formula  symmetry  case  theory  result
CaF2  Fm-3m  O on F's site  DD-RSH-CAM  d_min(O–F), q = +3 1.33 Å; O off-site displacement, q = +3 0.09 Å; d_min(O–F), q = +2 1.32 Å; O off-site displacement, q = +2 0.14 Å; d_min(O–F), q = +1 2.44 Å; O off-site displacement, q = +1 0.01 Å
rutile MgF2  P42/mnm, #136  O interstitial defect (O_i)  DD-RSH-CAM  d_min(O–F), q = +2 1.79 Å; d_min(O–F), q = +1 1.32 Å; d_min(O–F), q = 0 1.38 Å; d_min(O–Mg), q = -1 1.99 Å